[ωB97M-V//ωB97X-D3(BJ)] gaseous SeBr(NH2), name: amidobromoselenium: Br 4p character of the excess-electron orbital in the fragmented anion = 96 %, root-mean-square radius of the orbital occupied by the excess electron in the dissociated anion = 1.6 Å
[ωB97M-V//ωB97X-D3(BJ)] gaseous NBr, name: nitrogen monobromide: Br 4p character of the excess-electron orbital in the fragmented anion = 95 %, root-mean-square radius of the orbital occupied by the excess electron in the dissociated anion = 1.4 Å